HfNa2F6 in No. 136 | r2SCAN meta-GGA | high-frequency relative permittivity 1.95 | wavenumber of the lowest optical phonon at the Γ point 38 cm-1 | highest Γ-point phonon frequency including LO–TO splitting 595 cm-1